Simulation summary

[optPBE-vdW] Pd7Au2 in #12: density of states within about 0.4 eV of the Fermi energy = 1.597 states/eV per atom